First-principles data

Ni2CaSi (space group P63/mmc, #194), ion: Ni, by: vacancy, directions: 1 by r2SCAN (on a learned potential's structures, which DFT didn't relax again where its forces were small, with any size correction from that potential's own relaxations) -> E_m(V_Ni) along the lowest-barrier path 0.51 eV